First-principles data

Q: What does r²SCAN+rVV10 give for C17H14O4 (No. 2)?
A: The mean Bader charge (C) is 0.21 e, the mean Bader charge (H) is 0.07 e and the mean Bader charge (O) is -1.15 e.

Q: What does r2SCAN give for Cu3Ti4O12 (No. 204)?
A: The magnetisation is 0.059 T and the spin polarisation at Fermi level is 94 %.

Task: estimate the r²SCAN+rVV10 result for ScTe4 (No. 124).
Answer: elastic constant (C11) 77.1 GPa, elastic constant (C12) 24.0 GPa, elastic constant (C13) 4.9 GPa, elastic constant (C33) 56.1 GPa, elastic constant (C44) 12.2 GPa and elastic constant (C66) 31.4 GPa

Task: estimate the r2SCAN result for K2Zn(NH2)4 (No. 2).
Answer: theoretical band gap 2.5 eV

Task: estimate the r2SCAN result for ScTi2GaC (No. 123).
Answer: electrons per atom (filled shells, Sc 3d) 1.9, band centre from the Fermi level (filled shells, Sc 3d) -2.45 eV, electrons per atom (filled shells, Ti 3d) 2.8, band centre from the Fermi level (filled shells, Ti 3d) -2.08 eV, electrons per atom (filled shells, Ga 4s) 1.2 and band centre from the Fermi level (filled shells, Ga 4s) -6.80 eV

Task: estimate the r2SCAN result for Ca2Mg7 (No. 166).
Answer: volume 27 Å³ per atom

Task: estimate the r²SCAN+rVV10 result for C8H10FN3O5 (No. 4).
Answer: hole mass (along b) 14 m_e, hole mass (at 10° from [101]) 14 m_e and hole mass (at 27° from [10−1]) 20 m_e

Task: estimate the r2SCAN result for GeO (No. 19).
Answer: mean Bader charge (Ge) 1.30 e and mean Bader charge (O) -1.30 e